Computed values

* MgRh2Tl (Cmmm): DFT-r2SCAN formation energy from the elements -0.27 eV/atom
* MnRuO$_3$ (R$\bar{3}$): DFT-HSE06 formation energy from the elements -1.39 eV/atom
* RbBaAlF$_6$ (F$\bar{4}$3m): DFT-r2SCAN formation energy from the elements -3.85 eV/atom
* ZrV$_2$N$_2$ (P2$_1$2$_1$2), no spin: DFT-PBE formation energy from the elements -1.19 eV/atom
* InAlF6 (P21/c): DFT-r2SCAN formation energy from the elements -3.33 eV/atom
* BaCrHO2 (Ama2): DFT-r2SCAN formation energy from the elements -2.08 eV/atom
* K$_2$CoS$_2$ (Ibam): r²SCAN+rVV10 formation energy from the elements -1.06 eV/atom
* TcMnAl2 (Fm-3m): DFT-PBE formation energy from the elements -0.29 eV/atom
* Be$_2$(BO$_3$)(HF$_2$) (C2): DFT-HSE06 formation energy from the elements -2.64 eV/atom
* K$_3$Sc$_2$Bi$_3$ (Pmmn): DFT-r2SCAN formation energy from the elements -0.64 eV/atom
* K$_2$LiAlF$_6$ (P$\bar{3}$m1): r²SCAN0 formation energy from the elements -3.57 eV/atom
* RbCrTe (P4/nmm): r²SCAN+rVV10 formation energy from the elements -0.60 eV/atom
* MnHPO$_3$ (R$\bar{3}$): r²SCAN+U formation energy from the elements -1.93 eV/atom
* ZrAl$_4$C$_4$ (R$\bar{3}$m): DFT-r2SCAN formation energy from the elements -0.38 eV/atom
* Cr2Si2O7 (P-31m): r²SCAN+U formation energy from the elements -2.75 eV/atom
* Cs$_2$RbBiF$_6$ (Fm$\bar{3}$m): DFT-PBE formation energy from the elements -2.64 eV/atom
* CsMgFeS$_3$ (Cmcm): r²SCAN+rVV10 formation energy from the elements -1.22 eV/atom
* Cs$_2$PbHgF$_6$ (R$\bar{3}$): r²SCAN+rVV10 formation energy from the elements -2.49 eV/atom
* tetragonal LiYO2 (I41/amd): r²SCAN+rVV10 formation energy from the elements -3.18 eV/atom
* Li7O2N (R3m): DFT-HSE06 formation energy from the elements -1.18 eV/atom
* triclinic NiV$_2$O$_6$: r²SCAN+U formation energy from the elements -2.11 eV/atom
* Ti2ReMn3 (P63/mmc): DFT-r2SCAN formation energy from the elements -0.20 eV/atom
* Hf4SnB4S (P-6m2): DFT-r2SCAN formation energy from the elements -1.04 eV/atom
* TeSe$_2$ (C2): r²SCAN+rVV10 formation energy from the elements -0.01 eV/atom
* Pb$_3$(PO$_4$)$_2$ (Cm): DFT-PBE formation energy from the elements -1.86 eV/atom [experiment: Pb3(PO4)2 (C2/c): formation enthalpy -620.3 kcal/mol (single crystal, 298 K)]
* Pb$_5$Bi$_2$O$_8$ (I4/mmm): r²SCAN+rVV10 formation energy from the elements -1.21 eV/atom
* Rb$_2$GeBr$_6$ (Fm$\bar{3}$m): HSEsol formation energy from the elements -1.21 eV/atom
* Sr$_3$BiO$_3$Br$_3$ (P31m): HSEsol formation energy from the elements -2.04 eV/atom
* Li$_2$Y$_3$CuGe$_3$ (P$\bar{6}$m2): DFT-r2SCAN formation energy from the elements -0.73 eV/atom
* SrCrAs2 (P21/m): DFT-PBE formation energy from the elements -0.60 eV/atom
* CsCuBrCl$_2$ (I4/mcm): r²SCAN+rVV10 formation energy from the elements -1.36 eV/atom
* LiLuO$_2$ (P6$_3$mc): DFT-HSE06 formation energy from the elements -2.98 eV/atom